DFT results

Within HISS+SOC, monoclinic CdAgCsO$_{2}$ in C2/m, no. 12 is found to have a theoretical energy gap of 1.8 eV.
Within GGA-PBEsol, cubic CuRh$_{2}$Si in Fm$\bar{3}$m, no. 225 is found to have a resistivity ρ at 300 K of 6 μΩ·cm.
BaSiN2 in I-42d was studied in WC, where its wavenumber of the lowest-lying optical phonon at the Brillouin zone centre (negative if imaginary) equals 92.20 cm^-1.
Within HSE, SrAgSb in P-6m2 is found to have an electronic density of states near the Fermi level (within about 0.2 eV) of 0.097 states/eV per atom.